Within HSE, ordered ZnSe0.875S0.125 (No. 216) is found to have a magnetization M of 0.0 μ_B/atom. Within r²SCAN, MnAl3 (No. 139) is found to have a magnetization M of 0.0 μ_B/atom. Ca4RuN4 (No. 2) was studied in r²SCAN, where its magnetization M equals 0.0 μ_B/atom. Within r²SCAN, ordered Fe3Ga0.5Al0.5 (No. 65) is found to have a magnetization M of 1.8 μ_B/atom. Within r²SCAN, Li2Pd3Au7 (No. 69) is found to have a magnetization M of 0.0 μ_B/atom. SbAsSe3 (No. 14) was studied in r²SCANh, where its magnetization M equals 0.0 μ_B/atom. Within r²SCAN, Ca2In5Bi (No. 123) is found to have a magnetization M of 0.0 μ_B/atom. Within r²SCAN+rVV10, Ta6Co7 (No. 166) is found to have a magnetization M of 0.0 μ_B/atom. Ti8C4N3 (C2/m) was studied in GGA-PBEsol, where its magnetization M equals 0.0 μ_B/atom. La5B2N6 (No. 12) was studied in r²SCAN+rVV10, where its magnetization M equals 0.0 μ_B/atom. Within r²SCAN, V12Ge3Sb (No. 47) (remark: the magnetic order is undecided) is found to have a magnetization M of 0.1 μ_B/atom. SrCoRuO5 (No. 15) was studied in r²SCAN+U, where its magnetization M equals 0.1 μ_B/atom.